Computed values

| Formula | Space group | Theory | Density [g/cm³] | Energy above competing phases [meV/atom] | Cohesive energy [eV/atom] | States at Fermi level [per eV per atom] |
|---|---|---|---|---|---|---|
| CsTi<sub>3</sub>O<sub>5</sub> | Cmcm, orthorhombic | r2SCAN meta-GGA | 4.79 | 89 | 6.08 | 0.30 |